formula  symmetry  system  functional  remark  minimum stable charge state [e]
orthorhombic Sb2Se3  No. 62  ruthenium interstitial  DD-RSH-CAM  a lower state may be missing; a further charge may be stable; this method missed its lab check  -2